Calculated properties

[transition-state theory on ωB97M-V//r2SCAN+rVV10] amorphous Si3N4 with 4.3×10¹⁴ cm⁻² NH2 and 4.3×10¹⁴ cm⁻² NH, reaction Mo(NtBu)2(NMe2)2 → MoC12H30N4* (in which the surface's N-Si bond parts; Mo(NtBu)2(NMe2)2 = bis(tert-butylimido)bis(dimethylamido)molybdenum), 10 Pa gas pressure, 2.33 nm² cell (remark: r2SCAN+rVV10 missed its lab check on sticking probabilities; its edge-sharing tetrahedra may be unusually reactive; one patch of a glass that a learned potential made; the slab has a lower form; with estimated vibrations): decadic logarithm of the rate coefficient in s⁻¹ for reaction out of the adsorbed state at 250 °C = -2.7
[transition-state theory on HSE06-D3(BJ)//r2SCAN+rVV10] amorphous HfO2 with 6.7×10¹⁴ OH/cm², reaction PhSH → SPh* + H* (by S-H scission; PhSH = benzenethiol), 10 Pa gas pressure, 1.19 nm² cell (remark: r2SCAN+rVV10 missed its lab check on sticking probabilities; one patch of a glass that a learned potential made; with estimated vibrations): decadic logarithm of the rate coefficient in s⁻¹ for reaction out of the adsorbed state at 250 °C = 12.4
[transition-state theory on HSE06-D3(BJ)//r2SCAN+rVV10] amorphous SiO2 with 4.1×10¹⁴ OH/cm², reaction O-H* + Hf(MeCp)2Me(OMe) → O-Hf(MeCp)2(OMe)* + CH4 (Hf(MeCp)2Me(OMe) = methoxo(methyl)bis(methylcyclopentadienyl)hafnium) at a full inhibitor layer of (dimethylamino)trimethylsilane (bound by SiMe3(NMe2) + H* → SiC3H9* + C2H7N; 2.8 per nm²), less one molecule per cell,, 10 Pa gas pressure, 1.45 nm² cell (remark: not checked against measurements; one patch of a glass that a learned potential made; the slab has a lower form; with estimated vibrations): decadic logarithm of the rate coefficient in s⁻¹ for reaction out of the adsorbed state at 250 °C = -2.3
[transition-state theory on optB88-vdW//r2SCAN+rVV10] bare tungsten(110), reaction HfCp(NMe2)3 → Hf(C5H5)(NMe2)2* + NMe2* (HfCp(NMe2)3 = (cyclopentadienyl)tris(dimethylamido)hafnium) at a full inhibitor layer of methanesulfonic acid (bound by MeSO3H → CH3SO3* + ½ H2; 6.1 per nm²), 10 Pa gas pressure, 1.48 nm² cell (remark: not checked against measurements; a surface atom is drawn up, over an unknown barrier; from a constrained structure, not a true saddle; its electronic state is in doubt; with estimated vibrations): decadic logarithm of the rate coefficient in s⁻¹ for reaction out of the adsorbed state at 250 °C = -66.8
[transition-state theory on optB88-vdW//r2SCAN+rVV10] clean TiN(100), reaction Mo(PhEt)2 → Mo(PhEt)* + PhEt* (Mo(PhEt)2 = bis(ethylbenzene)molybdenum) at a full inhibitor layer of 3-hexyne (bound by hexyne → C6H9* + ½ H2; 2.8 per nm²), less one molecule per cell,, 10 Pa gas pressure, 1.78 nm² cell (remark: not checked against measurements; from a constrained structure, not a true saddle; the inhibitors move aside, over an unknown barrier; with estimated vibrations): decadic logarithm of the rate coefficient in s⁻¹ for reaction out of the adsorbed state at 250 °C = -2.9
[transition-state theory on rev-vdW-DF2//r2SCAN+rVV10] bare copper(111), reaction Ru(EtCp)2 → Ru(EtCp)* + EtCp* (Ru(EtCp)2 = bis(ethylcyclopentadienyl)ruthenium) at a full inhibitor layer of trichloro(propyl)silane (bound by Si(nPr)Cl3 → SiC3H7Cl2* + Cl*; 2.0 per nm²), 10 Pa gas pressure, 1.48 nm² cell (remark: not checked against measurements; a surface atom is drawn up, over an unknown barrier; from a constrained structure, not a true saddle; the inhibitors move aside, over an unknown barrier; with estimated vibrations): decadic logarithm of the rate coefficient in s⁻¹ for reaction out of the adsorbed state at 250 °C = -10.5
[transition-state theory on ωB97M-V//r2SCAN+rVV10] amorphous Al2O3 with 7.2×10¹⁴ OH/cm², reaction [C6H6N]* + GaMe3 → Me* + [C6H6N]GaMe2 (GaMe3 = trimethylgallium) at a full inhibitor layer of aniline (bound by aniline + OH* → C6H6N* + H2O; 4.5 per nm²), less one molecule per cell,, 10 Pa gas pressure, 1.11 nm² cell (remark: not checked against measurements; an unconfirmed saddle; one patch of a glass that a learned potential made; the slab has a lower form; with estimated vibrations): decadic logarithm of the rate coefficient in s⁻¹ for reaction out of the adsorbed state at 250 °C = -3.3
[transition-state theory on optB88-vdW//r2SCAN+rVV10] bare ruthenium(0001), reaction Ta(NtBu)(NMe2)3 → Ta(NtBu)(NMe2)2* + NMe2* (Ta(NtBu)(NMe2)3 = (tert-butylimido)tris(dimethylamido)tantalum) at a full inhibitor layer of (dimethylamino)trimethylsilane (bound by SiMe3(NMe2) → SiC5H14N* + ½ H2; 1.9 per nm²), 10 Pa gas pressure, 1.57 nm² cell (remark: not checked against measurements; from a constrained structure, not a true saddle; the inhibitors move aside, over an unknown barrier; with estimated vibrations): decadic logarithm of the rate coefficient in s⁻¹ for reaction out of the adsorbed state at 250 °C = -9.1
[transition-state theory on rev-vdW-DF2//r2SCAN+rVV10] bare Mo(110), reaction Ta(NMe2)5 → Ta(NMe2)4* + NMe2* (Ta(NMe2)5 = pentakis(dimethylamido)tantalum), 1.12 nm² cell, gas at 10 Pa (remark: this method missed its lab check on sticking probabilities; the adsorbed molecule has a nearly broken bond; the saddle covers only part of the step; with estimated vibrations): decadic logarithm of the rate coefficient in s⁻¹ for reaction out of the adsorbed state at 250 °C = 2.5